Computed values

We ran BEEF-vdW, on RPBE's structures on the Cu24Al5 (100) surface (I-43m, no. 217) and found that its ΔE_ads of S* (DFT, BEEF-vdW) is -1.56 eV.

We ran BEEF-vdW, on RPBE's structures on the (110) surface of Cu9Al4 (P-43m) and found that its ΔE_ads of S* (DFT, BEEF-vdW) is -1.75 eV.